Computed values

Calculations on CCaN2Nb2 (P63/mmc, No. 194) with DFT-r2SCAN yield a G of 150 GPa and an E-modulus of 366 GPa.
Calculations on Al4As2S3 (Pca21) with r2SCAN+rVV10 yield a G of 31 GPa and an E-modulus of 77 GPa.
With DFT-r2SCAN, we obtain for CoGeNb4 (P4/mcc, No. 124) a G of 107 GPa and an E-modulus of 270 GPa.
With r2SCAN+rVV10, we obtain for GePb2S4 (P21, No. 4) a G of 14 GPa and an E-modulus of 36 GPa.
Calculations on BaPtBi (P-6m2) with r2SCAN+rVV10 yield a G of 20 GPa and an E-modulus of 54 GPa.
Calculations on AlBe3CuO5 (P3m1, No. 156) with r2SCAN+U yield a G of 120 GPa and an E-modulus of 303 GPa.
With r2SCAN+rVV10, we obtain for GeMoRu (F-43m, No. 216) a G of 76 GPa and an E-modulus of 203 GPa.
With DFT-r2SCAN, we obtain for RhTl3 (Pnma) a G of 18 GPa and an E-modulus of 48 GPa.
Calculations on GdN3W (Pna21, No. 33) with DFT-r2SCAN yield a G of 79 GPa and an E-modulus of 209 GPa.
With DFT-r2SCAN, we obtain for Ba3N3Tl (P63/m, No. 176) a G of 29 GPa and an E-modulus of 73 GPa.
Calculations on CuFe2Mo3N (Fd-3m, No. 227) with DFT-r2SCAN yield a G of 125 GPa and an E-modulus of 321 GPa.
Calculations on Rh5Si3 (Pbam, No. 55) with DFT-PBEsol yield a G of 87 GPa and an E-modulus of 231 GPa.
With DFT-r2SCAN, we obtain for Os2SiV (Fm-3m, No. 225) a G of 158 GPa and an E-modulus of 406 GPa.
Calculations on sodium bismuth double tungstate (P-1, No. 2) with r2SCAN+rVV10 yield a G of 32 GPa and an E-modulus of 83 GPa.
Calculations on Ti5MoGa2H2 (P4/mmm) with DFT-r2SCAN yield a G of 55 GPa and an E-modulus of 148 GPa.
Calculations on LiTaIrAl (F-43m) with DFT-r2SCAN yield a G of 109 GPa and an E-modulus of 275 GPa.
Calculations on Mo3Tc2Si3 (Ibam) with DFT-r2SCAN yield a G of 116 GPa and an E-modulus of 303 GPa.
With DFT-r2SCAN, we obtain for Hf4N15Sc12 (Im-3m, No. 229) a G of 170 GPa and an E-modulus of 406 GPa.
With DFT-r2SCAN, we obtain for Ga2P4SnZn (Pmn21, No. 31) a G of 50 GPa and an E-modulus of 123 GPa.
Calculations on AlBeO6ScTi (P212121, No. 19) with DFT-r2SCAN yield a G of 112 GPa and an E-modulus of 285 GPa.
With r2SCAN+U, we obtain for MnTiO4 (Pmc21) a G of 70 GPa and an E-modulus of 178 GPa.
With r2SCAN+rVV10, we obtain for Tl5VO5 (P1) (no spin) a G of 9.2 GPa and an E-modulus of 25 GPa.
With DFT-r2SCAN, we obtain for Ni2ScIn2SnO8 (C2/m) a G of 42 GPa and an E-modulus of 115 GPa.
With DFT-r2SCAN, we obtain for Ge5O20Si2Sn3 (P2, No. 3) a G of 137 GPa and an E-modulus of 346 GPa.
Calculations on BiN2Nd2 (I4/mmm, No. 139) with r2SCAN+rVV10 yield a G of 16 GPa and an E-modulus of 42 GPa.
Calculations on B8BiFe6O24Y (P2, No. 3) with r2SCAN+U yield a G of 63 GPa and an E-modulus of 169 GPa.
Calculations on As2Cd2LaLi2Sb2Sc (P-3m1, No. 164) with DFT-PBEsol yield a G of 31 GPa and an E-modulus of 80 GPa.
Calculations on ZnGaAl2 (P4/mmm) with r2SCAN+rVV10 yield a G of 22 GPa and an E-modulus of 61 GPa.
With r2SCAN+rVV10, we obtain for MnPo (F-43m, No. 216) a G of 9 GPa and an E-modulus of 26 GPa.
With DFT-r2SCAN, we obtain for Mo5ReS6Se2Tb (P1, No. 1) a G of 41.1 GPa and an E-modulus of 106 GPa.
Calculations on Pt5SbSi (P4/mmm, No. 123) with DFT-r2SCAN yield a G of 26 GPa and an E-modulus of 76 GPa.
With DFT-PBEsol, we obtain for Sr2AlGeO6 (Fm-3m) a G of 107 GPa and an E-modulus of 267 GPa.